First-principles data

At the HSE06+D3(BJ) level, ordered VTe0.5Se1.5 (space group P-3m1) shows a computed band gap of 0.00 eV.